Calculated properties

When Fe3IrPd2 [Cmmm] is calculated with r2SCAN meta-GGA, the crystallographic density D_x is 11.62 g/cm³, the formation energy ΔE_cp relative to the most competing phases is 64 meV/atom, the cohesion energy is 4.99 eV atom⁻¹ and the total density of states (TDOS) at E_F is 0.51 per eV per atom.
When Bi2Sb2S3 [R-3m] is calculated with r2SCAN+D4, the magnetic moment per atom is 0.00 μ_B/atom.
When Mg2MnAl3 [Cmcm] is calculated with r2SCAN meta-GGA, the formation energy is -0.15 eV atom⁻¹.
When SO [R-3] is calculated with r2SCAN+rVV10, the formation energy is -0.75 eV atom⁻¹.
We ran r2SCAN+U on Mn2Fe3F13 [Cmmm] and found that its largest atomic magnetic moment is 4.08 Bohr magnetons, its μ_0M_s is 0.00 T and its FM stabilisation energy against the most favourable competing order is -98 meV per magnetic atom.
When Y2Co2Se5 [P-4m2] is calculated with r2SCAN+rVV10, the formation energy is -1.31 eV atom⁻¹.
We ran r2SCAN meta-GGA on antiperovskite Sc3PbB and found that its bulk modulus K is 84 GPa.
We ran r2SCAN+U+rVV10 on FeCr2O4 [I41/amd] and found that its largest atomic magnetic moment is 3.31 Bohr magnetons, its μ_0M_s is 0.32 T and its FM stabilisation energy against the most favourable competing order is -40 meV per magnetic atom. Experimentally, FeCr2O4 (spinel, Fd-3m) has a saturation moment per atom of 0.12 μB (4.2 K, at 10 kOe).
We ran r2SCAN+rVV10 on SnGeO3 [R-3] and found that its magnetic moment per atom is 0.00 μ_B/atom.
We ran r2SCAN+rVV10 on GeS2 [I-4] and found that its formation energy is -0.35 eV atom⁻¹. In the lab, GeS2 (phase not stated) shows a formation enthalpy of -125.4 kJ/mol, or -0.4332 eV/atom (298 K).
When K2Ba6Cr2ZrTiRu4O24 [C2/m] (transition: Néel) is calculated with HSE06 fit to orders, the Curie-Weiss temperature from HSE06 energy mapping is -771 K.
We ran r2SCAN meta-GGA on ZnW2O5 [Pbca] and found that its formation energy is -1.95 eV atom⁻¹.